{"formula": "PdCoO2(01−12)/Rh(111) interface", "xc": "r²SCAN+rVV10", "work of separation [J/m²]": 2.49, "work of adhesion (at most twice the metal's surface energy) [J/m²]": 2.49, "contact angle [degrees]": 94, "spacing [Å]": 1.92}
{"formula": "Pm-3m ZrRu(100) on P42/mnm GeO2(100)", "xc": "r²SCAN+rVV10", "remark": "this method failed a lab check: work of separation", "work of separation [J/m²]": 4.13}
{"formula": "orthorhombic SrCaSn(001)/cubic ZnTe(111)B", "xc": "r²SCAN+rVV10", "work of separation [J/m²]": 1.23, "shortest distance across [Å]": 2.75, "interface dipole [eV]": -2.08}
{"formula": "trigonal Ge2As2Te5(0001)/rhombohedral CsICl2(11-20)", "xc": "r²SCAN+rVV10", "work of separation [J/m²]": 0.24, "shortest distance across [Å]": 3.88, "interface dipole [eV]": 0.03}
{"formula": "Pnma YCuS2(101) on C2/m As2Te3(001)", "xc": "r²SCAN+rVV10", "work of separation [J/m²]": 0.58, "shortest distance across [Å]": 2.37, "interface dipole [eV]": 0.47}
{"formula": "cubic TiPtGe(110)/tetragonal SrO2(001)", "xc": "r²SCAN+rVV10", "work of separation [J/m²]": 4.88, "shortest distance across [Å]": 1.79, "interface dipole [eV]": 1.14}
{"formula": "β-gallia-type Al2O3(100)/Ag(111) interface", "xc": "r²SCAN+rVV10", "remark": "this method failed a lab check: a work of adhesion's change between two substrates", "work of separation [J/m²]": 0.51, "work of adhesion (at most twice the metal's surface energy) [J/m²]": 0.51, "contact angle [degrees]": 126, "lab value": "Ag on Al2O3 (α): work of adhesion = 0.436 J/m² ((0001) face, liquid metal, in Ar + H2, sessile drop contact angle)"}
{"formula": "orthorhombic FeAs2(010)/orthorhombic CsCuO(110)", "xc": "r²SCAN+rVV10", "work of separation [J/m²]": 0.38, "shortest distance across [Å]": 3.59, "interface dipole [eV]": 3.06}
{"formula": "trigonal CaMg2N2(10-11)/tetragonal GeO2(100)", "xc": "r²SCAN+rVV10", "work of separation [J/m²]": 0.76, "shortest distance across [Å]": 2.10, "interface dipole [eV]": -1.94}
{"formula": "Cmcm CaAg(001) on R-3 MgPSe3(0001)", "xc": "r²SCAN+rVV10", "remark": "this method failed a lab check: work of separation", "work of separation [J/m²]": 1.41}
{"formula": "monoclinic LaNbO4(010)/tetragonal Si3Ge(112) [diamond structure (110)]", "xc": "r²SCAN+rVV10", "work of separation [J/m²]": 1.05, "shortest distance across [Å]": 1.70, "interface dipole [eV]": -1.54}
{"formula": "orthorhombic MgB4(100)/rhombohedral GeSb2Te4(0001)", "xc": "r²SCAN+rVV10", "work of separation [J/m²]": 0.49, "shortest distance across [Å]": 2.58}
{"formula": "orthorhombic TaIrTe4(001)/cubic CoSi2(111)", "xc": "r²SCAN+rVV10", "work of separation [J/m²]": 0.53, "shortest distance across [Å]": 2.50, "contact potential [eV]": -0.59}
{"formula": "cubic TaIr3(100)/tetragonal TmOI(001)", "xc": "r²SCAN+rVV10", "remark": "this method failed a lab check: work of separation", "work of separation [J/m²]": 0.75}
{"formula": "Fm-3m BaS(100) on F-43m CdS(110)", "xc": "r²SCAN+rVV10", "work of separation [J/m²]": 0.48, "shortest distance across [Å]": 2.62, "interface dipole [eV]": -1.98}
{"formula": "orthorhombic NiB(111)/monoclinic YTaO4(010)", "xc": "r²SCAN+rVV10", "remark": "this method failed a lab check: work of separation", "work of separation [J/m²]": 0.73}
{"formula": "F-43m AlSb(110) on F-43m ZnTe(110)", "xc": "r²SCAN+rVV10", "work of separation [J/m²]": 1.18, "shortest distance across [Å]": 2.59, "interface dipole [eV]": 0.11}
{"formula": "HfSi(111)/In(101) interface", "xc": "r²SCAN+rVV10", "work of separation [J/m²]": 1.66, "work of adhesion (at most twice the metal's surface energy) [J/m²]": 1.03, "contact angle [degrees]": 0, "spacing [Å]": 1.54}
{"formula": "Au(001) on BaO-ended BaTiO3(001) (cubic perovskite structure)", "xc": "r²SCAN+rVV10", "remark": "this method failed a lab check: a work of adhesion's change between two substrates", "work of separation [J/m²]": 0.70, "work of adhesion (at most twice the metal's surface energy) [J/m²]": 0.70, "contact angle [degrees]": 120}
{"formula": "orthorhombic Ca2Si(011)/monoclinic ZrS3(001)", "xc": "r²SCAN+rVV10", "work of separation [J/m²]": 1.62, "shortest distance across [Å]": 2.66, "interface dipole [eV]": -2.64}
{"formula": "orthorhombic GeS(001)/rhombohedral SrZrN2(10-14)", "xc": "r²SCAN+rVV10", "work of separation [J/m²]": 0.60, "shortest distance across [Å]": 1.87, "interface dipole [eV]": 1.86}
{"formula": "Mg-terminated KMgF3(001)/Mg(0001) interface", "xc": "r²SCAN+rVV10", "remark": "this method failed a lab check: a work of adhesion's change between two substrates", "work of separation [J/m²]": 0.36, "work of adhesion (at most twice the metal's surface energy) [J/m²]": 0.36, "contact angle [degrees]": 117}
{"formula": "monoclinic As2Te3(001)/tetragonal ZnF2(100)", "xc": "r²SCAN+rVV10", "work of separation [J/m²]": 0.23, "shortest distance across [Å]": 2.95, "interface dipole [eV]": -0.40}
{"formula": "AlN(11−20)/Ti(0001) interface", "xc": "r²SCAN+rVV10", "remark": "this method failed its lab check", "work of separation [J/m²]": 2.93, "work of adhesion (at most twice the metal's surface energy) [J/m²]": 2.93, "contact angle [degrees]": 77}
{"formula": "orthorhombic Pd2B(101)/monoclinic Ta6S(001)", "xc": "r²SCAN+rVV10", "work of separation [J/m²]": 4.72, "shortest distance across [Å]": 2.24, "contact potential [eV]": 1.42}
{"formula": "tetragonal Si3Ge(112) [diamond structure (110)]/rhombohedral Sb2Te3(0001)", "xc": "r²SCAN+rVV10", "work of separation [J/m²]": 0.61, "shortest distance across [Å]": 2.56, "interface dipole [eV]": 0.33}
{"formula": "orthorhombic Cu2SnTe3(121)/cubic Rb2Se(111)", "xc": "r²SCAN+rVV10", "remark": "this method failed a lab check: work of separation", "work of separation [J/m²]": 0.57}
{"formula": "Fm-3m VN(100) on I4/mmm Sr2TiO4(001)", "xc": "r²SCAN+rVV10", "remark": "this method failed a lab check: work of separation", "work of separation [J/m²]": 0.84}
{"formula": "Si-terminated V3Si(111)/Ru(0001) interface", "xc": "r²SCAN+rVV10", "remark": "this method failed its lab check", "work of separation [J/m²]": 4.74, "work of adhesion (at most twice the metal's surface energy) [J/m²]": 4.74, "contact angle [degrees]": 62}
{"formula": "monoclinic Ni3Sn4(001)/orthorhombic MoO3(100)", "xc": "r²SCAN+rVV10", "remark": "this method failed a lab check: work of separation", "work of separation [J/m²]": 0.90}
{"formula": "SrMoO4(001)/Pt3Sn(111) interface", "xc": "r²SCAN+rVV10", "remark": "this method failed a lab check: a work of adhesion's change between two substrates", "work of separation [J/m²]": 0.65, "work of adhesion (at most twice the metal's surface energy) [J/m²]": 0.65, "contact angle [degrees]": 128}
{"formula": "orthorhombic LaYO3(110)/hexagonal MoTe2(0001)", "xc": "r²SCAN+rVV10", "work of separation [J/m²]": 0.35, "shortest distance across [Å]": 3.32, "interface dipole [eV]": -0.78}